Computed values

| Compound | Space group | System | expt. | Functional | Remark | Bulk modulus B<sub>0</sub> [GPa] |
|---|---|---|---|---|---|---|
| BAl4As4Sb | I-4m2 | - | - | PET-OMat-S (machine-learned potential) | - | 69 |
| monoclinic Ge<sub>3</sub>In<sub>8</sub> | C2/m | - | - | PET-OMAD-S (machine-learned potential) | doubtful: it relaxed to a cell whose proportions differ from the given one's by over 8% | 43 |
| tetragonal Au<sub>3</sub>V<sub>2</sub> | I4/mmm | - | - | PET-MAD-S 1.6 (machine-learned potential) | - | 159 |
| cubic CoIn | Pm-3m | - | - | vdW-DF-cx | - | 147 |
| chalcopyrite As<sub>2</sub>CdGe | - | - | bulk modulus 69.7 GPa | PBEsol | - | 62 |
| trigonal Ba<sub>2</sub>CaSe<sub>3</sub> | P-3m1 | same cell size and shape as Ba<sub>2</sub>CaS<sub>3</sub> | - | r2SCAN | - | 66 |
| L12 SnNi3 | Pm-3m | - | - | LDA | - | 210 |
| orthorhombic FeSi<sub>2</sub>Ti<sub>2</sub> | Immm | - | - | PET-OMat-S (machine-learned potential) | - | 162 |
| tetragonal Ag<sub>3</sub>TiZr<sub>2</sub> | P4/mmm | - | - | SevenNet-l3i5 (machine-learned potential) | - | 110 |
| tetragonal Co<sub>2</sub>InY<sub>2</sub> | P4/mbm | - | - | PBEsol | - | 92 |
| trigonal CoMn | P-3m1 | - | - | PET-OMat-S (machine-learned potential) | - | 100 |
| tetragonal Al<sub>4</sub>GaP<sub>5</sub> | I-4 | - | - | r2SCAN | - | 91 |